DFT results

r²SCAN run on Li2(BH4)(NH2) (#148) finished: NN N–H separation = 1.02 Å, NN B–H separation = 1.22 Å, NN Li–H separation = 1.98 Å, NN Li–N separation = 2.03 Å
r²SCAN+U run on CuV2(P2O7)2 (#14) finished: magnetization M = 0.14 Bohr magnetons per atom
r²SCAN run on MnCoZn2 (#139) finished: magnetization M = 1.25 Bohr magnetons per atom
r²SCAN+rVV10 shifted to the HSE06 gap run on Sr2AgBiS4 (#10) finished: refractive index n at 33° from [100] (λ = 589 nm) = 2.70, real part of the refractive index for E ∥ b at 589 nm = 2.84, refractive index (589 nm, 13° from c) = 2.98